DFT results

When free holes in NdAgPb (P6_3mc) is calculated with HSE06, the S at carrier concentration 1e+18 cm⁻³ and T = 300 K is -17 μV K⁻¹, the S at carrier concentration 1e+19 cm⁻³ and T = 300 K is -16 μV K⁻¹, the S at carrier concentration 1e+20 cm⁻³ and T = 300 K is -15 μV K⁻¹ and the S at carrier concentration 1e+21 cm⁻³ and T = 300 K is 7 μV K⁻¹.